Simulation summary

crystal & symmetry & system & method & result \\
\hline
Mg$_3$SeTe$_2$ & P$\bar{3}$m1 & - & AM05 & m$_e$* 0.22 m_e \\
MoRu$_2$Ir$_2$Al$_4$ & P3m1 & +3% uniaxial strain along [0001], other dimensions held & SCAN & DOS near E$_F$ (about ±0.2 eV) 0.674 states/eV per atom; strain energy E$_s$ 10.71 meV/atom; tension-positive uniaxial stress 6.831 GPa \\